* RhMoTa2 in P4/mmm: PET-OMat-S (machine-learned potential) bulk elastic modulus 224 GPa
* PbZr2HfO8 in I-42m: PBEsol bulk elastic modulus 184 GPa
* CrTi5 in P-1: SevenNet-l3i5 (machine-learned potential) bulk elastic modulus 117 GPa
* GaZrSc in P4/nmm: PBEsol bulk elastic modulus 90 GPa
* Al2Co in Fm-3m: LDA bulk elastic modulus 131 GPa
* Nb4CN3 in Cmm2: PET-OMat-S (machine-learned potential) bulk elastic modulus 298 GPa
* Zr2Pt2GaBi in I-42d: PBEsol bulk elastic modulus 138 GPa
* InAlCl6 in C2: BEEF-vdW bulk elastic modulus 18 GPa
* CuAgZn in P3m1: PBEsol bulk elastic modulus 125 GPa
* CdY2Ag in P4/mmm: HSE06 bulk elastic modulus 62 GPa
* PbHf2Ba3O9 in P-3m1: PBEsol bulk elastic modulus 152 GPa
* AlZnTa2 in Amm2: PET-MAD-S 1.6 (machine-learned potential) bulk elastic modulus 158 GPa